- ZnAs₂F₁₂ (P1̄, triclinic), at 3 gigapascals: r2SCAN+D3(BJ) longest distance from F to its first shell of neighbours 2.016 Å, change in volume -7.305 %
- RuAg₂O₂F₄ (C2/m, monoclinic), -2% biaxial strain parallel to (010): DFT-r2SCAN longest distance from F to its first shell of neighbours 1.978 Å, strain normal to the (010) plane 2.014 %
- C₁₇H₁₀FN₃O₂ (P1̄, triclinic), at 4.5 gigapascals: rVV10 longest distance from F to its first shell of neighbours 1.376 Å, change in volume -15.32 %
- Sc₃SbIn₂F₁₄ (Imm2, orthorhombic), at 20 gigapascals: DFT-r2SCAN longest distance from F to its first shell of neighbours 2.502 Å, change in volume -16.40 %
- CBr₃F (Pnma, orthorhombic): r2SCAN+D3(BJ) longest distance from F to its first shell of neighbours 1.337 Å
- C7H5F2NO (P21), at 4 GPa: r2SCAN+D3(BJ) longest distance from F to its first shell of neighbours 1.343 Å, change in volume -15.52 %
- F (Cmce, orthorhombic), at 6 gigapascals: HSE06+D3 longest distance from F to its first shell of neighbours 1.386 Å, change in volume -28.73 %
- CuAgBiF8 (Cm), -0.75% uniaxial strain along [100]: DFT-r2SCAN longest distance from F to its first shell of neighbours 2.288 Å
- BiNS₂F₆ (Cmmm, orthorhombic): HSE06+D3 longest distance from F to its first shell of neighbours 2.003 Å
- C₃F₆ (P1̄, triclinic), at 1 gigapascals: r2SCAN+D3(BJ) longest distance from F to its first shell of neighbours 1.348 Å, change in volume -7.213 %
- C₂₂F₁₄ (P2₁/c, monoclinic), -2% biaxial strain parallel to (010): HSE06+D3 longest distance from F to its first shell of neighbours 1.337 Å, strain normal to the (010) plane 3.230 %